{"compound": "Re/H/Si(100)-(2×1) (single Re adatom, one H per dimer atom)", "system": "any adsorbate–surface reaction included", "method": "r²SCAN+rVV10", "remark": "this method missed its lab check; an atom lies within the surface; it reacts with the surface, and a lower structure may well be missing", "binding energy against the free atom (positive if bound) [eV]": 5.02}
{"compound": "bixbyite In₂O₃", "system": "Sn at the In position adjacent to Zn at the In position, charge 0, on the In site with 6 O at 2.13 to 2.23 Å and the In site with 6 O at 2.18 Å, atom: Zn with 6 O at 2.05 to 2.41 Å, part of the defect", "method": "r²SCAN ΔSCF", "remark": "such values missed their lab check, which had only other elements", "core-level Zn 2p binding-energy shift (relative to Zn on In's site at charge -1) [eV]": 0.51, "initial-state part of the Zn 2p shift (relative to Zn on In's site at charge -1) [eV]": 0.54, "final-state (screening) part of the Zn 2p shift (relative to Zn on In's site at charge -1) [eV]": -0.03}
{"compound": "Ge diffusion along the Σ7 (21-30)[0001] symmetric tilt grain boundary in hcp Ru", "method": "DFT (PBEsol)", "remark": "the same calculation in r2SCAN missed its lab check", "energy of the substitutional Ge above the most stable state of Ge there [eV]": 0.00, "energy of the pair of substitutional Ge and a vacancy on Ru sites above the most stable state of Ge there [eV]": 0.93, "energy of the Ge interstitial or interstitialcy above the most stable state of Ge there [eV]": 1.40}
{"compound": "amorphous Si₂N₂O with NH₂, OH and NH surface densities of 1.7, 3.4 and 3.4 nm⁻², respectively", "system": "etch step (*N)(*O)2Si(NH2) + HF(g) → (*N)(*O)SiF(NH2) + *OH (HF breaking the Si-O back bond), at the Si atom initially bonded to two O (1.63, 1.64 Å) and two N (1.71, 1.72 Å), 1.63 Å bond cleaved, 1.18 nm² surface cell", "method": "r²SCAN+rVV10", "remark": "one patch of a glass that a learned potential made; one site of one small amorphous model; the surface is metastable, as it has a lower form", "zero-point correction to the activation barrier (from the adsorbed state) [eV]": -0.04, "zero-point correction to the transition-state energy (relative to the separated reactants) [eV]": 0.05, "zero-point correction to the adsorption energy before reaction [eV]": 0.09}
{"compound": "Pca2₁ ZrO₂ with Y on 6.25% and Mo on 3.12% of the cation sites", "system": "fully relaxed, one Zr₂₉Y₂MoO₆₄ SQS, uniform switching through the tetragonal P4_2/nmc structure", "method": "DFT (PBEsol)", "remark": "not checked against measurements", "switching barrier [meV per formula unit]": 28.5, "energy of the reversed state relative to the start, with the dopants left in place [meV per formula unit]": -5.5, "spontaneous polarization (half the charge switched along c) [μC/cm²]": 53.1}
{"compound": "the gas-phase ligand exchange Ni(tmeda)Cl2 + SiH(CH3)3 → NiH(tmeda)Cl + SiCl(CH3)3", "system": "tmeda: tetramethylethylenediamine", "method": "transition-state theory with Eckart tunneling on PBE0-D3(BJ)//ωB97X-D3(BJ)", "remark": "not checked against measurements", "log10 of the rate constant in cm³ molecule⁻¹ s⁻¹ (100 °C, high-pressure limit)": -27.4, "log10 of the rate constant in cm³ molecule⁻¹ s⁻¹ (200 °C, high-pressure limit)": -25.0, "log10 of the rate constant in cm³ molecule⁻¹ s⁻¹ (300 °C, high-pressure limit)": -23.4, "log10 of the rate constant in cm³ molecule⁻¹ s⁻¹ (400 °C, high-pressure limit)": -22.3}
{"compound": "the reaction Al(acac)* → Al* + acac* on Al-terminated Ni2Al3(10-11)", "system": "acac: acetylacetonate", "method": "harmonic transition-state theory on optB88-vdW//rev-vdW-DF2", "remark": "the same calculation in rev-vdW-DF2 missed its lab check on barriers", "log10 of the forward rate constant in s⁻¹ (200 °C)": 3.8, "log10 of the forward rate constant in s⁻¹ (300 °C)": 5.4, "log10 of the forward rate constant in s⁻¹ (400 °C)": 6.5, "log10 of the backward rate constant in s⁻¹ (300 °C, per site at unit coverages)": 2.9}
{"compound": "bare Co(0001) surface", "system": "ordered monolayer of the carboxylic acid C11H5F17O2 (R-COOH → RCOO* + ½ H2, R = 1H,1H,2H,2H-perfluorodecyl), coverage 2.72 molecules nm⁻², 1 per surface cell", "method": "r²SCAN+rVV10 on rev-vdW-DF2 geometries", "remark": "not checked against measurements; uncertain by about 0.2 μB", "change in the ferromagnetic slab's spin moment on coating [μB per molecule]": 0.7}
{"compound": "InF₃ (01-12) surface", "system": "reaction In(acnac)2* + F* → In vacancy + InF(acnac)2(g) (acnac = 4-iminopent-2-en-2-olate) at a top In atom (originally bonded to 6 F), in-plane supercell area: 1.17 nm2", "method": "r²SCAN+rVV10", "remark": "not checked against measurements; a state may be metastable; crowded by its periodic images", "desorption energy of the etch product [eV]": 4.33}
{"compound": "α-cristobalite SiO₂(101) surface with 4.9 single silanol groups per nm²", "system": "band of the Hf-O stretch of OH bonded to Hf (mixed with the bend of OH bonded to Hf; 2 modes per cell) at the reacting site after the step Hf-O-H* + Zr(NMe2)4 → Hf-O-Zr(NMe2)3* + HNMe2 (earlier: HfCl4 binds at O-H and loses Cl as HCl, then H2O replaces the grafted group's Cl with OH, releasing HCl (three times)), slab model with a cell area of 1.6 nm²", "method": "r²SCAN+rVV10", "remark": "such values missed their lab check in r2SCAN+rVV10; the product may have lower forms; less sure, as it couples to atoms that were held", "harmonic wavenumber of the band's lowest mode [cm-1]": 581, "harmonic wavenumber of the band's highest mode [cm-1]": 616}
{"compound": "an N vacancy with added H near the interface of SiO2 on the polar faces of GaN", "system": "1.3 Å into the GaN from interface 1, the Ga face, (0001), of GaN against SiO2", "method": "hybrid DFT (HSE06)", "remark": "one site in one model; the defect moves or rebonds away from this site; includes a wider rearrangement of the stack; its depth differs with its charge; not checked against measurements", "binding energy (positive if bound) relative to a free H atom (charge +1 before and after) [eV]": 1.82, "binding energy (positive if bound) relative to a free H atom (charge 0 before and after) [eV]": 3.28, "binding energy (positive if bound) relative to a free H atom (Fermi level at the CBM of GaN) [eV]": 3.09}
{"compound": "H_i defect in amorphous In-Ga-Zn oxide, cation ratio In:Ga:Zn = 2:3:1", "system": "simulation cell of 174 atoms, sample ID 3", "method": "DD-PBE0 + transition-state theory with r²SCAN prefactors", "remark": "a learned potential made the glass; the activation energy is too high, to judge by measurements", "log10 of the defect's diffusivity in cm²/s (charge +1, at 100 °C)": -16.8}
{"compound": "cubic Y2O3", "space_group": "Ia-3", "system": "Cl migration by the vacancy mechanism, path: the lowest for long-range travel, on O's site, paired with a vacancy of O, charge +1", "method": "DFT (PBEsol)", "remark": "a change of spin could lower the barrier; not checked against measurements", "migration barrier [eV]": 2.03}
{"compound": "monoclinic HfO₂", "space_group": "P2₁/c, monoclinic", "system": "S at the O position adjacent to Cu in an interstitial position, charge -1, on the O site with 3 Hf at 2.04 to 2.14 Å, atom: Hf with 6 O at 2.13 to 2.36 Å, 1 S at 2.38 Å and 1 Cu at 2.65 Å, 2.2 Å from the defect", "method": "HSE06 ΔSCF on r²SCAN geometries", "remark": "such values missed their lab check, which had only other elements; the frozen core may make Hf's shifts 10 to 20% too large", "core-level Hf 4f binding-energy shift (relative to the perfect crystal) [eV]": -1.54}
{"compound": "a free-standing (101) film of 8 cation layers cut from polar orthorhombic (Pca21) ZrO2", "system": "polar axis c, with 3 HF taken up on each face per 37 Å² cell", "method": "LDA on r²SCAN+rVV10 geometries", "remark": "not checked against measurements; includes the effect of the field from its faces' net charge; the bare film is only metastable; it may have no barrier to the lower form; only metastable", "energy change from the bare film (per HF taken up, negative if favorable) [eV]": -2.194}
{"compound": "attack of two HF on the Si–N bond of Si(OSiH₃)₂(NH₂)–NHSiH₃ (SiON cluster model) in water", "system": "associative route in 1 M pre-associated etchant with 3 extra explicit solvent waters", "method": "ωB97M-V/SMD//B3LYP-D4", "remark": "this method missed its lab check", "electronic energy of the third intermediate relative to the separated reactants (adduct) [kJ/mol]": -176.4, "electronic energy of the fourth transition state relative to the separated reactants (Si-N breaks) [kJ/mol]": -135.0, "electronic energy of the product complex relative to the separated reactants [kJ/mol]": -148.0}